DFT results

We ran DFT-HSE06 on a neutral vacant Sc site (Va_Sc) in HfSc2N3 (P-3m1) (24-atom supercell, elemental reference states) (remark: doubtful: it includes the strain energy of another functional's geometry) and found that its energy of formation is 4.89 eV. When Nb at the Ti position (Nb_Ti) in RuTi2Sr3O9 (Cmmm) (substitution level 1/4) is calculated with r2SCAN+D3(BJ)-ATM (remark: doubtful), the spin polarization around the Fermi energy is -73.81 %. When BaSbAsO6 (P312) is calculated with DFT-r2SCAN, the electron band mass is 0.45 m0. When a (10-10) slab of OsHfAs (P-62m) (11.3 Å thin film) is calculated with DFT-HSE06, the work function φ is 3.92 eV. We ran rVV10 on a sheet of WMoS3Se (Cm) (5 layers) and found that its cleavage energy E_cl is 0.51 J m⁻². When a (1 1 0) slab of PdMoTiHf (P4mm) (9.1 Å thin film) is calculated with DFT-r2SCAN, the specific surface energy is 2.16 J m⁻². When a neutral Pt-on-Si antisite defect (Pt_Si) in PtSiSb (Pbca) (24-atom supercell, elemental reference states) is calculated with AM05 (remark: doubtful: it includes the strain energy of another functional's geometry), the energy of formation is 2.06 eV. When Zn at the Ga position (Zn_Ga) in a sheet of GaIn3Se3S (substitution level 1/4) is calculated with r2SCAN+rVV10, the E_vac − E_VBM is 6.02 eV.